## otherwise adsorbate-free GaSb(110) surface, reaction C(CH3)3* → H* + CH2C(CH3)2(g) (β-hydride elimination; the group's β H atom goes to a surface Sb atom that is bonded to its site) at two bonded surface atoms (Ga-C(CH3)3 and bare Sb), 1.58 nm² supercell
r2SCAN+rVV10 results
q_Bader of the reacting Sb atom at the TS: -0.12 e
q_Bader of the reacting Ga atom at the TS: 0.58 e
q_Bader of the reacting H atom at the TS: -0.18 e